First-principles data

We ran r2SCAN+rVV10 on initially bare Si(100), with buckled dimers (p(2×2)), after adsorbing 6.8 Br per nm² (1.18 nm² cell) (remark: from a provisional projection) and found that its mean Br-Si ICOHP (added Br bonded to 1 Si) is -6.51 eV and its mean Br-Si bond order ICOBI (added Br bonded to 1 Si) is 0.95.